Relaxed structures from a DFT study of Mo substituting for Ti at the (131) twin boundary in C54 TiSi2

They can include metastable forms and reference structures, such as a clean host or a free molecule. Learned potentials proposed many of the starting structures, and made any amorphous part.

A periodic cell (MoSi96Ti47), relaxed in r2SCAN with the first 24 atoms held:
144
Lattice="6.2638 7.4844 0 -3.5063 7.4844 0 0 0 27.4326" pbc="T T T"
Ti 1.402 2.964 0.413
Si 0.336 5.353 0.404
Si -0.906 8.06 0.448
Si 3.979 8.061 0.448
Ti 2.78 10.448 0.413
Si 1.715 12.837 0.404
Si 0.205 0.773 0.925
Si 1.583 8.257 0.925
Ti -2.142 5.871 0.962
Ti 2.743 5.87 0.962
Si -1.057 3.393 1.124
Si 0.322 10.877 1.124
Si 1.327 4.375 25.55
Ti 0.109 6.912 25.626
Ti 4.994 6.912 25.626
Si 2.706 11.86 25.55
Si -0.995 9.371 25.68
Si 3.89 9.371 25.68
Si -2.344 6.435 25.895
Si 2.541 6.435 25.895
Si 0.037 1.687 26.008
Si 1.417 9.171 26.008
Ti -1.098 4.062 26.09
Ti 0.281 11.545 26.09
Ti 0.255 6.971 2.622
Ti 5.14 6.971 2.621
Si 1.456 4.499 2.731
Si -0.919 9.429 2.665
Si 3.965 9.429 2.665
Si 2.834 11.983 2.729
Ti 0.153 2.373 3.224
Si -0.992 4.831 3.223
Si 3.894 4.831 3.226
Ti 1.533 9.858 3.227
Si -2.192 7.366 3.287
Si 2.693 7.365 3.289
Ti 2.615 3.515 4.985
Si 1.437 5.99 4.96
Si 0.283 8.517 5.002
Si 5.165 8.517 5
Ti 3.99 10.998 4.979
Si 2.813 13.475 4.956
Ti -1.007 6.384 5.525
Ti 3.876 6.384 5.531
Si -2.164 8.855 5.495
Si 2.721 8.858 5.502
Si 0.17 3.9 5.555
Si 1.552 11.386 5.564
Si -1.1 2.497 7.197
Ti -3.433 7.508 7.248
Si 0.287 9.981 7.206
Si -2.265 5.029 7.269
Si 2.624 5.039 7.29
Ti 1.463 7.508 7.251
Ti 1.346 2.897 7.807
Si 0.177 5.382 7.779
Si -0.984 7.899 7.839
Ti 2.724 10.384 7.833
Si 1.554 12.867 7.792
Si 3.897 7.903 7.859
Si 0.056 1.547 9.518
Ti -1.098 4.033 9.505
Si -2.258 6.501 9.486
Si 2.635 6.513 9.521
Ti 0.289 11.519 9.515
Si 1.456 9.026 9.556
Si -0.992 9.387 9.993
Si 1.356 4.415 10.098
Ti 0.185 6.894 10.134
Si 3.899 9.388 10.082
Si 2.727 11.911 10.132
Ti 5.073 6.901 10.164
Si 0.067 3.09 11.745
Mo -2.177 8.035 11.709
Si 1.439 10.581 11.819
Si -1.113 5.58 11.913
Ti 2.7 8.048 11.882
Si 3.775 5.591 11.962
Si 1.355 5.808 12.3
Si 0.235 8.518 12.256
Si 5.208 8.515 12.341
Si 2.755 13.315 12.319
Ti 2.475 3.405 12.389
Ti 3.878 10.902 12.381
Si 0.948 1.932 13.997
Ti -0.044 4.488 14.101
Si -1.33 6.979 14.101
Si 2.378 9.593 14.101
Ti 1.338 12.003 14.129
Si 3.609 6.901 14.167
Si 1.096 6.706 14.644
Ti -0.015 9.107 14.748
Si 2.491 14.166 14.748
Si 2.394 4.037 14.847
Ti 4.817 9.09 14.777
Si 3.787 11.548 14.857
Ti 2.463 7.992 16.341
Si -1.233 5.545 16.364
Si 3.649 5.52 16.372
Ti -2.411 7.999 16.366
Si -0.101 2.981 16.45
Si 1.284 10.478 16.468
Ti 1.197 5.108 16.945
Si 0.036 7.594 17.03
Si 4.917 7.586 17.046
Si -1.154 10.138 16.962
Si 3.723 10.135 16.967
Ti 2.585 12.598 16.969
Si -0.066 1.499 18.691
Ti -1.239 3.973 18.709
Si 2.47 6.445 18.726
Si -2.413 6.451 18.739
Si 1.316 8.978 18.694
Ti 0.137 11.45 18.716
Si 0.034 6.117 19.229
Si 4.917 6.115 19.236
Si 1.199 3.587 19.294
Ti -1.124 8.591 19.267
Ti 3.757 8.585 19.272
Si 2.582 11.072 19.298
Si 2.487 4.99 20.933
Si 3.865 12.474 20.937
Ti 1.311 7.458 20.987
Ti 6.194 7.46 20.988
Si 0.147 9.931 21.022
Si 5.032 9.934 21.018
Si 1.216 2.106 21.525
Si 2.595 9.588 21.526
Ti 0.047 4.591 21.555
Si -1.129 7.068 21.589
Si 3.755 7.066 21.592
Ti 1.426 12.073 21.558
Ti 2.495 3.459 23.247
Ti 3.874 10.944 23.248
Si 1.343 5.946 23.279
Si 0.148 8.462 23.252
Si 5.033 8.463 23.251
Si 2.722 13.43 23.28
Si 0.05 3.073 23.84
Si -1.088 5.589 23.776
Si 3.797 5.589 23.777
Si 1.428 10.556 23.841
Ti -2.288 8.085 23.87
Ti 2.597 8.085 23.87

A slab (MoSi96Ti47), relaxed in r2SCAN with the first 24 atoms held:
144
Lattice="6.2638 7.4844 0 -3.5063 7.4844 0 0 0 38.73" pbc="T T F"
Si 1.315 4.378 17.936
Si 2.694 11.862 17.936
Ti 0.093 6.913 18.009
Ti 4.978 6.913 18.009
Si -1.007 9.375 18.069
Si 3.877 9.375 18.069
Si -2.359 6.437 18.291
Si 2.526 6.437 18.291
Si 0.026 1.689 18.4
Si 1.405 9.173 18.4
Ti -1.11 4.064 18.481
Ti 0.269 11.548 18.481
Ti 1.395 2.971 20.236
Si 0.334 5.364 20.227
Ti 2.774 10.455 20.236
Si 1.713 12.848 20.227
Si -0.907 8.068 20.274
Si 3.978 8.069 20.274
Si 0.205 0.783 20.758
Ti -2.143 5.876 20.789
Ti 2.742 5.876 20.789
Si 1.584 8.267 20.758
Si -1.062 3.403 20.951
Si 0.317 10.887 20.951
Si 1.093 1.936 6.495
Ti -0.033 4.476 6.539
Si -1.266 6.99 6.533
Si 3.618 6.99 6.533
Si 2.472 9.42 6.495
Ti 1.346 11.961 6.538
Si 1.174 6.692 7.026
Si 2.552 14.176 7.026
Si 2.395 4.012 7.105
Ti 0.054 9.142 7.096
Ti 4.939 9.142 7.096
Si 3.774 11.496 7.105
Si -1.222 5.549 8.695
Si 3.663 5.549 8.695
Si -0.026 2.968 8.813
Ti -2.408 7.976 8.79
Ti 2.477 7.976 8.791
Si 1.353 10.453 8.813
Ti 1.216 5.131 9.306
Si -1.107 10.135 9.293
Si 3.778 10.135 9.293
Ti 2.595 12.615 9.306
Si 0.038 7.598 9.369
Si 4.923 7.598 9.369
Si -0.062 1.495 11.052
Ti -1.227 3.974 11.074
Si -2.403 6.454 11.095
Si 2.482 6.454 11.095
Si 1.316 8.98 11.052
Ti 0.152 11.458 11.074
Si 0.042 6.115 11.611
Si 4.927 6.115 11.611
Ti -1.122 8.592 11.649
Ti 3.763 8.592 11.649
Si 1.216 3.589 11.653
Si 2.594 11.073 11.653
Si 2.49 4.988 13.308
Si 3.869 12.472 13.308
Ti 1.314 7.462 13.361
Ti 6.199 7.462 13.361
Si 0.15 9.936 13.394
Si 5.035 9.936 13.394
Si 1.216 2.11 13.899
Ti 0.051 4.592 13.93
Si 2.595 9.595 13.899
Ti 1.43 12.076 13.93
Si -1.127 7.067 13.966
Si 3.758 7.067 13.966
Ti 2.49 3.461 15.626
Si 0.143 8.468 15.632
Si 5.028 8.468 15.631
Ti 3.869 10.946 15.626
Si 1.339 5.949 15.657
Si 2.718 13.434 15.657
Si 0.044 3.076 16.224
Si -1.095 5.59 16.16
Si 3.79 5.591 16.16
Si 1.423 10.56 16.224
Ti -2.293 8.087 16.256
Ti 2.592 8.088 16.256
Ti 0.247 6.985 22.455
Ti 5.132 6.984 22.455
Si -0.93 9.443 22.5
Si 3.954 9.442 22.499
Si 1.446 4.512 22.565
Si 2.824 11.997 22.564
Ti 0.141 2.383 23.058
Si -1.003 4.841 23.06
Si 3.882 4.841 23.061
Si -2.202 7.376 23.121
Si 2.683 7.376 23.125
Ti 1.521 9.868 23.061
Ti 2.596 3.526 24.824
Si 1.421 5.993 24.792
Si 0.266 8.53 24.841
Si 5.15 8.53 24.843
Ti 3.973 11.01 24.824
Si 2.798 13.481 24.793
Si -2.181 8.864 25.336
Si 2.704 8.866 25.343
Si 0.153 3.91 25.408
Ti -1.023 6.394 25.374
Ti 3.861 6.394 25.379
Si 1.534 11.396 25.414
Si -1.118 2.517 27.068
Si -2.292 5.041 27.116
Si 2.594 5.046 27.128
Ti -3.461 7.52 27.083
Ti 1.432 7.518 27.082
Si 0.265 10 27.066
Si 0.151 5.382 27.631
Si 1.523 12.872 27.648
Ti 1.328 2.904 27.653
Si -1.014 7.91 27.675
Si 3.867 7.918 27.694
Ti 2.706 10.393 27.677
Si 0.057 1.589 29.421
Ti -1.116 4.075 29.429
Si -2.296 6.538 29.368
Si 2.599 6.532 29.37
Ti 0.258 11.545 29.442
Si 1.449 9.059 29.456
Ti 0.148 6.903 29.92
Si -0.989 9.371 29.85
Si 3.912 9.386 29.935
Si 1.33 4.476 30.032
Ti 5.036 6.915 29.955
Si 2.705 11.965 30.038
Mo -2.3 8.064 31.517
Si 1.438 10.422 31.639
Si 0.081 2.945 31.667
Si 3.73 5.644 31.727
Si -1.15 5.673 31.741
Ti 2.597 8.073 31.663
Ti 2.52 3.39 32.188
Si 1.277 5.908 32.203
Si 0.072 8.289 32.244
Si 5.051 8.421 32.236
Ti 3.913 10.922 32.187
Si 2.709 13.404 32.183

A slab (MoSi96Ti47), relaxed in r2SCAN with the first 24 atoms held:
144
Lattice="6.2638 7.4844 0 -3.5063 7.4844 0 0 0 38.73" pbc="T T F"
Si 1.315 4.378 17.936
Si 2.694 11.862 17.936
Ti 0.093 6.913 18.009
Ti 4.978 6.913 18.009
Si -1.007 9.375 18.069
Si 3.877 9.375 18.069
Si -2.359 6.437 18.291
Si 2.526 6.437 18.291
Si 0.026 1.689 18.4
Si 1.405 9.173 18.4
Ti -1.11 4.064 18.481
Ti 0.269 11.548 18.481
Ti 1.395 2.971 20.236
Si 0.334 5.364 20.227
Ti 2.774 10.455 20.236
Si 1.713 12.848 20.227
Si -0.907 8.068 20.274
Si 3.978 8.069 20.274
Si 0.205 0.783 20.758
Ti -2.143 5.876 20.789
Ti 2.742 5.876 20.789
Si 1.584 8.267 20.758
Si -1.062 3.403 20.951
Si 0.317 10.887 20.951
Si 1.091 1.935 6.498
Ti -0.036 4.474 6.541
Si -1.269 6.988 6.535
Si 3.616 6.988 6.535
Si 2.47 9.418 6.498
Ti 1.343 11.959 6.541
Si 1.171 6.691 7.027
Si 2.55 14.174 7.027
Si 2.393 4.01 7.106
Ti 0.052 9.141 7.096
Ti 4.937 9.14 7.096
Si 3.771 11.494 7.107
Si -1.225 5.548 8.696
Si 3.66 5.548 8.696
Si -0.028 2.967 8.814
Ti -2.411 7.975 8.792
Ti 2.474 7.975 8.793
Si 1.35 10.451 8.814
Ti 1.214 5.129 9.307
Si -1.109 10.134 9.294
Si 3.776 10.134 9.294
Ti 2.593 12.614 9.307
Si 0.036 7.597 9.37
Si 4.921 7.597 9.37
Si -0.064 1.494 11.053
Ti -1.228 3.972 11.075
Si -2.405 6.453 11.097
Si 2.48 6.453 11.097
Si 1.314 8.978 11.053
Ti 0.15 11.457 11.075
Si 0.041 6.114 11.612
Si 4.926 6.114 11.612
Si 1.214 3.588 11.655
Ti -1.123 8.591 11.65
Ti 3.761 8.591 11.65
Si 2.593 11.072 11.655
Si 2.489 4.987 13.309
Si 3.868 12.472 13.309
Ti 1.313 7.461 13.362
Ti 6.198 7.461 13.362
Si 0.149 9.935 13.395
Si 5.034 9.935 13.395
Si 1.215 2.11 13.899
Ti 0.05 4.591 13.931
Si 2.594 9.594 13.899
Ti 1.428 12.075 13.931
Si -1.128 7.067 13.967
Si 3.757 7.067 13.967
Ti 2.49 3.461 15.627
Si 0.142 8.467 15.632
Si 5.027 8.467 15.632
Ti 3.869 10.945 15.626
Si 1.338 5.949 15.658
Si 2.717 13.433 15.658
Si 0.043 3.076 16.224
Si -1.096 5.59 16.16
Si 3.789 5.59 16.16
Si 1.422 10.56 16.224
Ti -2.294 8.087 16.256
Ti 2.591 8.087 16.256
Ti 0.246 6.983 22.454
Ti 5.132 6.985 22.456
Si -0.93 9.443 22.497
Si 3.955 9.444 22.498
Si 1.446 4.512 22.565
Si 2.824 11.998 22.565
Ti 0.142 2.384 23.06
Si -1.002 4.841 23.061
Si 3.882 4.843 23.059
Si -2.201 7.377 23.122
Si 2.684 7.377 23.12
Ti 1.521 9.869 23.061
Ti 2.595 3.531 24.826
Si 1.422 5.998 24.791
Si 0.266 8.531 24.841
Si 5.154 8.532 24.838
Ti 3.974 11.012 24.828
Si 2.802 13.481 24.788
Si -2.178 8.867 25.334
Si 2.702 8.864 25.332
Si 0.156 3.914 25.41
Ti -1.019 6.393 25.371
Ti 3.867 6.395 25.376
Si 1.532 11.39 25.397
Si -1.114 2.525 27.074
Si 2.589 5.05 27.131
Si -2.29 5.056 27.124
Ti -3.456 7.523 27.084
Ti 1.43 7.52 27.08
Si 0.264 10 27.063
Si 0.148 5.383 27.639
Si 1.527 12.872 27.632
Ti 1.329 2.902 27.657
Si -1.016 7.921 27.678
Si 3.867 7.929 27.662
Ti 2.704 10.398 27.654
Si -2.29 6.513 29.342
Si 2.593 6.53 29.328
Ti -1.122 4.072 29.444
Si 1.438 9.077 29.429
Ti 0.258 11.557 29.43
Si 0.063 1.612 29.464
Mo 5.035 6.924 29.895
Si -0.979 9.391 29.917
Si 3.889 9.392 29.89
Ti 0.149 6.916 29.951
Si 2.704 11.967 30.017
Si 1.331 4.49 30.056
Ti -2.28 8.084 31.616
Ti 2.597 8.107 31.618
Si 1.437 10.438 31.635
Si 0.071 2.934 31.653
Si -1.165 5.647 31.739
Si 3.74 5.739 31.775
Ti 2.529 3.443 32.188
Si 1.311 5.933 32.208
Si 5.029 8.274 32.215
Si 0.126 8.366 32.236
Ti 3.903 10.896 32.165
Si 2.658 13.437 32.178

A slab (MoSi96Ti47), relaxed in r2SCAN with the first 24 atoms held:
144
Lattice="6.2638 7.4844 0 -3.5063 7.4844 0 0 0 38.73" pbc="T T F"
Si 1.315 4.378 17.936
Si 2.694 11.862 17.936
Ti 0.093 6.913 18.009
Ti 4.978 6.913 18.009
Si -1.007 9.375 18.069
Si 3.877 9.375 18.069
Si -2.359 6.437 18.291
Si 2.526 6.437 18.291
Si 0.026 1.689 18.4
Si 1.405 9.173 18.4
Ti -1.11 4.064 18.481
Ti 0.269 11.548 18.481
Ti 1.395 2.971 20.236
Si 0.334 5.364 20.227
Ti 2.774 10.455 20.236
Si 1.713 12.848 20.227
Si -0.907 8.068 20.274
Si 3.978 8.069 20.274
Si 0.205 0.783 20.758
Ti -2.143 5.876 20.789
Ti 2.742 5.876 20.789
Si 1.584 8.267 20.758
Si -1.062 3.403 20.951
Si 0.317 10.887 20.951
Si 1.095 1.935 6.496
Ti -0.032 4.474 6.538
Si -1.265 6.988 6.534
Si 3.62 6.988 6.534
Si 2.474 9.419 6.496
Ti 1.347 11.959 6.538
Si 1.175 6.69 7.027
Si 2.554 14.174 7.027
Si 2.396 4.01 7.105
Ti 0.055 9.14 7.096
Ti 4.94 9.14 7.096
Si 3.775 11.494 7.105
Si -1.221 5.547 8.695
Si 3.664 5.547 8.695
Si -0.025 2.967 8.813
Ti -2.407 7.975 8.791
Ti 2.478 7.975 8.791
Si 1.354 10.452 8.813
Ti 1.218 5.129 9.307
Si -1.106 10.134 9.293
Si 3.779 10.133 9.294
Ti 2.597 12.613 9.307
Si 0.04 7.597 9.37
Si 4.925 7.597 9.37
Si -0.061 1.494 11.052
Ti -1.225 3.973 11.074
Si -2.402 6.453 11.096
Si 2.483 6.453 11.096
Si 1.318 8.978 11.052
Ti 0.153 11.457 11.074
Si 0.044 6.114 11.612
Si 4.929 6.114 11.612
Ti -1.12 8.591 11.65
Ti 3.765 8.591 11.65
Si 1.217 3.588 11.654
Si 2.595 11.072 11.654
Si 2.491 4.987 13.309
Si 3.87 12.471 13.309
Ti 1.315 7.461 13.362
Ti 6.2 7.461 13.362
Si 0.151 9.935 13.395
Si 5.036 9.935 13.395
Si 1.217 2.109 13.899
Ti 0.052 4.591 13.931
Si 2.596 9.594 13.899
Ti 1.431 12.075 13.931
Si -1.126 7.067 13.967
Si 3.759 7.067 13.967
Ti 2.491 3.461 15.627
Si 0.143 8.467 15.632
Si 5.028 8.467 15.632
Ti 3.87 10.945 15.627
Si 1.34 5.949 15.658
Si 2.718 13.433 15.658
Si 0.045 3.075 16.224
Si -1.094 5.59 16.16
Si 3.79 5.59 16.16
Si 1.423 10.56 16.224
Ti -2.293 8.087 16.256
Ti 2.592 8.087 16.256
Ti 0.247 6.984 22.457
Ti 5.132 6.983 22.455
Si -0.931 9.444 22.499
Si 3.954 9.442 22.499
Si 1.443 4.513 22.566
Si 2.822 11.998 22.564
Ti 0.14 2.383 23.06
Si -1.005 4.841 23.058
Si 3.878 4.841 23.061
Si -2.201 7.377 23.121
Si 2.685 7.374 23.12
Ti 1.52 9.87 23.062
Ti 2.59 3.526 24.832
Si 1.422 5.997 24.786
Si 0.267 8.524 24.832
Si 5.151 8.527 24.842
Ti 3.973 11.008 24.821
Si 2.8 13.479 24.786
Si -2.184 8.86 25.336
Si 2.707 8.862 25.334
Si 0.148 3.911 25.406
Ti -1.022 6.396 25.38
Ti 3.863 6.389 25.38
Si 1.535 11.4 25.41
Si -1.112 2.518 27.064
Si -2.288 5.046 27.125
Si 2.588 5.05 27.122
Ti -3.457 7.522 27.081
Ti 1.433 7.527 27.08
Si 0.265 10.003 27.068
Si 0.154 5.392 27.645
Ti 2.707 10.391 27.648
Si 1.524 12.865 27.609
Ti 1.331 2.906 27.653
Si -1.019 7.921 27.689
Si 3.873 7.917 27.68
Si 0.065 1.599 29.433
Ti -1.121 4.065 29.419
Si -2.297 6.537 29.362
Si 2.595 6.536 29.353
Si 1.452 9.067 29.426
Mo 0.259 11.547 29.394
Ti 0.152 6.918 29.943
Si -0.969 9.371 29.896
Si 3.9 9.402 29.917
Ti 5.028 6.922 29.953
Si 1.332 4.508 30.061
Si 2.698 11.986 30.063
Si 0.051 2.949 31.643
Ti -2.287 8.087 31.642
Ti 2.599 8.064 31.613
Si 1.414 10.446 31.616
Si -1.161 5.64 31.697
Si 3.721 5.586 31.685
Ti 2.503 3.41 32.194
Si 1.297 5.909 32.208
Si 0.139 8.41 32.21
Si 5.005 8.386 32.235
Ti 3.879 10.918 32.196
Si 2.669 13.398 32.197

A slab (MoSi96Ti47), relaxed in r2SCAN with the first 24 atoms held:
144
Lattice="6.2638 7.4844 0 -3.5063 7.4844 0 0 0 38.73" pbc="T T F"
Si 1.315 4.378 17.936
Si 2.694 11.862 17.936
Ti 0.093 6.913 18.009
Ti 4.978 6.913 18.009
Si -1.007 9.375 18.069
Si 3.877 9.375 18.069
Si -2.359 6.437 18.291
Si 2.526 6.437 18.291
Si 0.026 1.689 18.4
Si 1.405 9.173 18.4
Ti -1.11 4.064 18.481
Ti 0.269 11.548 18.481
Ti 1.395 2.971 20.236
Si 0.334 5.364 20.227
Ti 2.774 10.455 20.236
Si 1.713 12.848 20.227
Si -0.907 8.068 20.274
Si 3.978 8.069 20.274
Si 0.205 0.783 20.758
Ti -2.143 5.876 20.789
Ti 2.742 5.876 20.789
Si 1.584 8.267 20.758
Si -1.062 3.403 20.951
Si 0.317 10.887 20.951
Si 1.099 1.946 6.488
Ti -0.023 4.473 6.517
Si 3.677 6.897 6.545
Si -1.242 6.985 6.5
Si 2.463 9.576 6.505
Mo 1.353 12.004 6.774
Si 1.189 6.665 7.019
Si 3.786 11.549 7.028
Si 2.584 14.159 6.992
Si 2.417 4.015 7.08
Ti 0.061 9.131 7.111
Ti 4.926 9.127 7.071
Si -1.217 5.545 8.691
Si 3.648 5.532 8.75
Si -0.038 2.964 8.792
Ti -2.403 7.973 8.778
Ti 2.473 7.992 8.754
Si 1.339 10.46 8.846
Ti 1.207 5.12 9.321
Si -1.116 10.139 9.292
Si 3.78 10.14 9.285
Ti 2.595 12.614 9.302
Si 0.044 7.586 9.367
Si 4.921 7.598 9.351
Si -0.063 1.492 11.039
Ti -1.223 3.973 11.075
Si -2.4 6.46 11.096
Si 2.475 6.459 11.1
Si 1.318 8.971 11.064
Ti 0.151 11.453 11.087
Si 0.042 6.117 11.611
Si 4.922 6.12 11.609
Ti -1.119 8.597 11.643
Ti 3.766 8.593 11.64
Si 1.211 3.584 11.654
Si 2.598 11.069 11.658
Si 2.489 4.989 13.312
Si 3.867 12.476 13.306
Ti 1.314 7.461 13.365
Ti 6.199 7.462 13.36
Si 0.15 9.935 13.398
Si 5.035 9.936 13.389
Si 1.217 2.109 13.899
Ti 0.048 4.593 13.931
Si 2.595 9.595 13.897
Ti 1.43 12.076 13.932
Si -1.128 7.068 13.965
Si 3.758 7.069 13.964
Ti 2.491 3.461 15.627
Si 0.143 8.466 15.634
Si 5.028 8.467 15.631
Ti 3.87 10.946 15.625
Si 1.339 5.948 15.658
Si 2.717 13.434 15.658
Si 0.044 3.075 16.224
Si -1.095 5.591 16.159
Si 3.789 5.591 16.161
Si 1.424 10.559 16.224
Ti -2.294 8.087 16.255
Ti 2.592 8.087 16.256
Ti 0.247 6.984 22.455
Ti 5.132 6.984 22.455
Si -0.931 9.443 22.499
Si 3.954 9.443 22.5
Si 1.446 4.513 22.565
Si 2.825 11.997 22.565
Ti 0.142 2.384 23.061
Si -1.002 4.841 23.061
Si 3.883 4.841 23.061
Si -2.202 7.376 23.123
Si 2.683 7.376 23.123
Ti 1.521 9.868 23.061
Ti 2.594 3.526 24.824
Si 1.421 5.994 24.792
Si 0.266 8.531 24.842
Si 5.151 8.53 24.842
Ti 3.973 11.01 24.824
Si 2.8 13.478 24.792
Si -2.18 8.864 25.34
Si 2.705 8.864 25.34
Si 0.153 3.91 25.412
Ti -1.021 6.394 25.377
Ti 3.864 6.394 25.377
Si 1.532 11.395 25.411
Si -1.115 2.518 27.073
Si -2.292 5.047 27.125
Si 2.593 5.047 27.125
Ti -3.456 7.523 27.082
Ti 1.429 7.523 27.082
Si 0.263 10.002 27.073
Si 0.149 5.389 27.642
Si 1.528 12.873 27.642
Ti 1.329 2.906 27.659
Si -1.016 7.915 27.689
Si 3.869 7.915 27.689
Ti 2.708 10.39 27.659
Si 0.066 1.583 29.442
Ti -1.115 4.066 29.436
Si -2.294 6.533 29.37
Si 2.591 6.534 29.37
Si 1.445 9.068 29.442
Ti 0.264 11.55 29.436
Ti 0.145 6.908 29.94
Ti 5.03 6.908 29.94
Si -0.979 9.385 29.92
Si 3.906 9.385 29.92
Si 1.332 4.484 30.039
Si 2.711 11.968 30.039
Si 0.066 2.946 31.633
Ti -2.279 8.081 31.645
Ti 2.606 8.081 31.645
Si 1.445 10.431 31.633
Si -1.158 5.635 31.718
Si 3.727 5.635 31.718
Ti 2.523 3.412 32.198
Si 1.285 5.927 32.206
Si 0.141 8.349 32.238
Si 5.026 8.349 32.238
Ti 3.901 10.896 32.198
Si 2.663 13.411 32.206
